Simulation summary

At the r2SCAN meta-GGA level, Fe5Ni3 (Cmmm) shows a mean atomic volume of 11.4 Å3/atom.
According to r2SCAN with HSE06 band edges, interstitial Y in YScO3 (Ibca) has a number of unpaired spins in charge state +3 of 0.00, a number of unpaired spins in charge state +2 of 1, a number of unpaired spins in charge state +1 of 0.00, a number of unpaired spins in charge state 0 of 1, a number of unpaired spins in charge state -1 of 2 and a number of unpaired spins in charge state -2 of 1.
According to r2SCAN with HSE06 band edges, the boron vacancy in B2O3-II has a number of unpaired spins in charge state +2 of 1, a number of unpaired spins in charge state +1 of 0.00, a number of unpaired spins in charge state 0 of 1, a number of unpaired spins in charge state -1 of 2, a number of unpaired spins in charge state -2 of 1 and a number of unpaired spins in charge state -3 of 0.00.
At the r2SCAN with HSE06 band edges level, Ni on Ti's site in rutile TiO2 (P42/mnm) (in the growth that favours it most) (remark: further charges may be stable) shows an energy of defect formation with the Fermi level at the gap centre of 0.50 eV.
At the HSE06 hybrid DFT level, the strontium vacancy in SrIn2S4 (Fddd) (site 8b at 0.12 0.12 0.62) (remark: further charges may be stable) shows a (0/2+) level relative to the valence band maximum of 0.79 eV, a (0/2+) level's depth below the conduction band minimum of 2.42 eV, a (2-/0) level relative to the valence band maximum of 1.24 eV and a (2-/0) level's depth below the conduction band minimum of 1.98 eV.
At the DD-RSH-CAM level, a substitutional phosphorus impurity at the carbon site in LiB13C2 (Imma) shows a (0/1+) level relative to the valence band maximum of 1.47 eV, a (0/1+) level's depth below the conduction band minimum of 2.16 eV, a (1-/0) level relative to the valence band maximum of 1.67 eV and a (1-/0) level's depth below the conduction band minimum of 1.95 eV.
According to r2SCAN+rVV10 with HSE06 band edges, the selenium vacancy in CsAs2Se3 (Pnma) (site 8d at 0.12 0.51 0.34) (remark: further charges may be stable) has a 0–0 transition energy for electron capture starting from charge state +1 of 1.28 eV, a structural relaxation energy after a defect of charge +1 captures an electron of 0.73 eV, a mean phonon energy ħω for electron capture at q = +1 of 9 meV, a lower bound to the Huang-Rhys S factor for electron capture at a centre in charge state +1 of 76.8, a classical barrier for nonradiative electron capture in the +1 charge state of 0.11 eV and an emission peak energy for radiative electron capture in charge state +1 of 0.55 eV.
According to r2SCAN with HSE06 band edges, a cadmium interstitial in CdBeS2 (Pna2_1) has a (2-/1-) level relative to the valence band maximum of 3.36 eV and a (2-/1-) level's depth below the conduction band minimum of 0.24 eV.
At the r2SCAN+rVV10 with HSE06 band edges level, the silicon vacancy in Na3SiSe4 (P2_1/c) (site 4e at 0.11 0.22 0.03, in the growth that favours it most) (remark: further charges may be stable) shows a formation energy at the VBM for charge state 0 of 0.87 eV, a formation energy at the VBM for charge state -1 of 2.78 eV and a formation energy at the VBM for charge state -2 of 5.11 eV.
According to r2SCAN+rVV10, the neutral barium vacancy in Ba4In2Te2S5 (P4/mbm) (site 4g at 0.16 0.66 0, Ba-rich) has a change in total magnetic moment of 0.0 Bohr magnetons.
At the HSE06 hybrid DFT level, a (1 0 -1) slab of BiCuMgS3 (P2_1/m) (outermost layer Bi, subsurface S, from the bulk band edges) shows an electron affinity of 2.89 eV.
At the r2SCAN+rVV10 level, a (0 0 1) slab of LaYb3S6 (P2_1/m) (outermost layer S, subsurface Yb and S and, on the other side, outermost layer S, subsurface Yb) shows a mean specific surface energy of 0.95 J m⁻² and an average of the principal surface stresses (mean of both faces, tension positive) of 0.0 N/m.
At the r2SCAN meta-GGA level, a (0001) slab of HfAuGa (P-6m2) (outermost layer Au, subsurface Ga) shows a workfunction of 4.94 eV.
According to r2SCAN meta-GGA, a (1 0 0) slab of double perovskite Ba2MgWO6 (outermost layer MgWO4, subsurface O, from the bulk band edges) has an electron affinity of 3.27 eV.
At the r2SCAN meta-GGA level, a (10-11) slab of Y5Ge3 (P6_3/mcm) (outermost layer 2 Y, subsurface Ge) shows a workfunction of 2.90 eV.
According to r2SCAN meta-GGA, a (0 1 0) slab of BaSrGa3 (Cmcm) (outermost layer Ba, subsurface Ga) has a workfunction of 2.11 eV.